First-principles data

1. GaOF (Pmmn): optB86b-vdW density 5.21 g/cm³, energy above competing phases 52 meV/atom
2. NiPt2Te3 (C2/m): r²SCAN density 10.17 g/cm³, cohesive energy 4.09 eV/atom, states at Fermi level 0.455 per eV per atom
3. Fe2W2MoO12 (P21/c): r²SCAN+U density 4.55 g/cm³, energy above competing phases 29 meV/atom
4. LiCuAl2Ge4N8 (P1): r²SCAN density 5.04 g/cm³, energy above competing phases 31 meV/atom, cohesive energy 4.76 eV/atom
5. TiCuGe (I4/mmm): r²SCAN density 7.05 g/cm³, energy above competing phases -39 meV/atom, cohesive energy 4.64 eV/atom, states at Fermi level 0.31 per eV per atom
6. Ag2MgSiTe4 (I-42m): r²SCAN+rVV10 density 5.24 g/cm³, energy above competing phases 29 meV/atom, cohesive energy 3.15 eV/atom
7. CsCu3O2 (P-3m1): r²SCAN density 4.68 g/cm³, energy above competing phases -13 meV/atom, cohesive energy 3.83 eV/atom
8. Ir5Si3 (R-3m): MS2 density 15.33 g/cm³, states at Fermi level 0.36 per eV per atom
9. Zr5ZnGe3 (P63/mcm): r²SCAN density 7.24 g/cm³, energy above competing phases 44 meV/atom, cohesive energy 5.38 eV/atom, states at Fermi level 0.64 per eV per atom
10. InSn2Te2Br (Cmcm): r²SCAN+rVV10 density 6.07 g/cm³, cohesive energy 3.08 eV/atom, states at Fermi level 0.017 per eV per atom
11. CuNbO3 (C2/m): r²SCAN density 4.93 g/cm³, energy above competing phases 32 meV/atom, cohesive energy 5.90 eV/atom
12. Li4Mn2TiSnO8 (P4122): r²SCAN+U density 4.45 g/cm³, energy above competing phases 33 meV/atom